First-principles data

A surface O atom (bonded to Si, and to Sb of the adsorbate; 0.4 Å below the adsorbate-free surface's top heavy atom) beside the adsorbed product of the step O-SbCl2* + H2O → O-SbCl(OH)* + HCl (earlier: SbCl3 binds at O-H and loses Cl as HCl) on α-cristobalite SiO2(101) with 4.9 single silanols per nm² (coverage 0.61 per nm²) was studied in r2SCAN ΔSCF on r2SCAN+rVV10 geometries (remark: its lab check passed, but had no case like this; the product may have lower forms; less sure, as electrons probably drifted into a level that the hole pulls down), where its O 1s BE (vs. E$_{vac}$ of the adsorbate-free surface, one-point calibration to experiment) equals 537.20 eV, its O 1s BE shift from the substrate signal equals -0.78 eV and its final-state contribution to the O 1s core-level shift relative to the substrate peak equals -0.62 eV.
Within r²SCAN, an O atom (bonded to 4 In at 2.15 to 2.21 Å) in a-InGaO (In:Ga = 3:1) (defect-free, melt-quenched sample 5) (remark: such values missed their lab check; a learned potential made the glass) is found to have an oxygen-17 quadrupolar coupling C_Q of -1.70 MHz and a quadrupolar asymmetry parameter η$_{Q}$ of 0.66.